r2SCAN meta-GGA gives an O atom (bonded to 3 In and 1 Zn; 2.90 Å from the defect) at an O vacancy holding one H (charge +1; as H on metal; the missing O was bonded to 2 In, 1 Ga and 1 Zn; nearest metals Ga at 1.9 Å, Zn at 2.1 Å, In at 2.3 Å, In at 2.7 Å and In at 3.2 Å) in a-InGaZnO (In:Ga:Zn = 3:2:1) (remark: not checked against measurements; a learned potential made the glass; without the cell's charged background, about 0.2 eV higher per unit of positive charge; with the core hole its sign may differ) an O 1s XPS binding energy shift (initial-state approximation) referenced to the mean of all O sites in the defect-free film of 0.63 eV and an O 1s binding energy shift in the initial-state approximation, relative to the same atom without the defect of 0.22 eV. r2SCAN meta-GGA predicts that an O atom (bonded to 2 Ga and 1 Zn; 4.00 Å from the defect) at an O vacancy with one H 2.1 Å away (charge -1; as H on metal; the missing O was bonded to 1 Ga and 2 Zn; the metals nearest to the vacant site are Zn at 1.4 Å, Ga at 1.6 Å, Zn at 2.8 Å, Zn at 3.4 Å and Zn at 3.6 Å) in amorphous InGaZnO4 (remark: not checked against measurements; a learned potential made the glass; metals trap two of the electrons, and in HSE06 such forms are almost never as stable as charge +1; without the cell's charged background, about 0.2 eV higher per unit of positive charge; with the core hole its sign may differ) has an O 1s XPS binding energy shift (initial-state approximation) referenced to the mean of all O sites in the defect-free film of -0.05 eV and an O 1s binding energy shift in the initial-state approximation, relative to the same atom without the defect of -0.09 eV.